compound & symmetry & method & result \\
\hline
MgPd4Bi & C2/m & r2SCAN & electrons per atom (filled shells, Pd 4d) 9.5; band centre from the Fermi level (filled shells, Pd 4d) -2.60 eV; electrons per atom (filled shells, Bi 6s) 1.7; band centre from the Fermi level (filled shells, Bi 6s) -11.32 eV; electrons per atom (filled shells, Bi 6p) 3.3; band centre from the Fermi level (filled shells, Bi 6p) -4.06 eV \\
pseudobrookite-type TiSc$_{2}$O$_{5}$ & - & HSE06 & theoretical least direct gap 5.01 eV; theoretical band gap with spin-orbit coupling 4.92 eV \\
K2Tl2PtO6 & C2/m & HSE06 & theoretical least direct gap 2.66 eV; theoretical band gap with spin-orbit coupling 2.33 eV; theoretical least direct gap with spin-orbit coupling 2.59 eV \\
Hf4FeCu3 & Pmmm & r2SCAN & elastic constant (C11) 195 GPa; elastic constant (C12) 110 GPa; elastic constant (C13) 107 GPa; elastic constant (C22) 202 GPa; elastic constant (C23) 98.1 GPa; elastic constant (C33) 209 GPa \\
L12 ScPd3 & Pm-3m & r2SCAN & bulk modulus 159 GPa \\
Ti$_{2}$MgScN & P4/mmm & r2SCAN & interband ε2 (0.5 eV) 27; interband ε2 (0.75 eV) 32; interband ε2 (1 eV) 32; interband ε2 (1.25 eV) 24; interband ε2 (1.5 eV) 18; interband ε2 (2 eV) 19 \\
CsAuS$_{2}$O$_{8}$ & P2$_{1}$/c & HSE06 & theoretical band gap 3.4 eV \\
1T-TiS$_{2}$ & - & r2SCAN+rVV10 & quadrupole coupling size (S) 1.97 MHz; highest NQR line (S) 0.983 MHz \\
Zn$_{11}$CoZr & C2/m & r2SCAN & volume 14 Å³ per atom \\
Sc2Ni & Pnma & r2SCAN & plasma frequency 2.39 eV; rms Fermi velocity 1.98 ×10⁵ m/s; resistivity times mean free path 18.2 ×10⁻¹⁶ Ω m²; lowest plasma frequency 1.74 eV; highest plasma frequency 3.03 eV; resistivity times mean free path along best axis 12.0 ×10⁻¹⁶ Ω m² \\
Sc3CuSi2 & Pnma & r2SCAN & permittivity at 633 nm (ε1) -0.17; permittivity at 633 nm (ε2) 19 \\
IrMgSrGe$_{2}$ & I$\bar{4}$m2 & r2SCAN & resistivity times mean free path along worst axis 21.2 ×10⁻¹⁶ Ω m² \\